Computed values

Crystal & Functional & Remark & Thermochemical threshold at 0 K [eV] \\
\hline
gas-phase dissociative electron attachment e⁻ + MgH(NEtMe) → Mg(NEtMe)⁻ + H & r²SCAN-D4//ωB97X-D3(BJ) & not checked against measurements & 1.85 \\